Hf-site Na in m-hafnium(IV) oxide (charge -2, spin 1/2, about C1 symmetry, nucleus: Hf with 7 O at 1.94 to 2.28 Å, 2.1 Å from the atom with the most spin) was studied in HSE06 hybrid DFT (remark: this charge is never the stable one; the isotropic part lacks core polarization), where its ¹⁷⁷Hf A-tensor eigenvalue of smallest magnitude equals -18.0 MHz, its intermediate-magnitude principal value of the ¹⁷⁷Hf hyperfine tensor equals -21.4 MHz and its ¹⁷⁷Hf A-tensor eigenvalue of largest magnitude equals -23.3 MHz.